Calculated properties

Crystal  Space group  Theory  Remark  Maximum zone-center phonon frequency (no LO-TO splitting) [cm⁻¹]
Nb2AsP  Imm2  SevenNet-0 (machine-learned potential)  without LO-TO splitting  310